Formula & System & Theory & Remark & Result \\
\hline
Zr(C2H5)I3 adsorbed on Al-terminated D023-ZrAl3(110) & - & RPBE//rev-vdW-DF2 & the same calculation in rev-vdW-DF2 missed its lab check & formation energy (against Zr(s), CH4(g), HI(g) and H2(g)) -3.26 eV \\
α-cristobalite SiO2(101) with 4.9 OCH3 per nm² & one impact of a neutral 50 eV Ar atom, incident along the normal, on a line that passes 2.00 Å from H 1.9 Å above the top and 1.51 Å from H 0.6 Å above the top, slab at 0 K & r²SCAN molecular dynamics & one trajectory, not a mean & closest approach of the projectile to any C atom 2.43 Å; closest approach of the projectile to any H atom 1.72 Å; closest approach of the projectile to any O atom 1.69 Å; closest approach of the projectile to any Si atom 1.47 Å; greatest recoil energy of any of the slab's Si atoms 6.93 eV; greatest recoil energy of any of the slab's O atoms 5.91 eV \\